According to r²SCAN, a Zn atom (bonded to 4 O; 2.78 Å from the defect) at an O vacancy holding one H (charge +1; as H on metal; the missing O was bonded to 1 Ga and 2 Zn; nearest metals Zn at 1.9 Å, Zn at 2.1 Å, Ga at 2.1 Å, Zn at 2.8 Å and In at 3.3 Å) in InGaZnO4 in the amorphous phase (remark: such values missed their lab check; a learned potential made the glass; includes a lasting rearrangement of the glass) has a ⁶⁷Zn C_Q of 8.3 MHz and an electric-field-gradient (EFG) asymmetry η of 0.48.